DFT results

Crystal & Symmetry & System & Theory & Average electron effective mass [m_e] \\
\hline
AgGaS3Zn & Cm & - & LDA & 0.12 \\
CoIS & C2/m & ultrathin sheet, 1 ML & rev-vdW-DF2 & 0.99 \\
GeSeTe3Zr & Cmc21 & - & HISS+SOC & 0.46 \\
H6Mg2Sr & P-31m & - & TASK & 0.55 \\
ClO2SbSn & Cmcm & - & r2SCAN & 0.32 \\
CsSrBi & P4/nmm & - & r2SCAN & 0.19 \\
HfGe2SiO8 & Immm & - & WC & 0.31 \\
Cd5S8Zn3 & Cm & - & PBEsol & 0.13 \\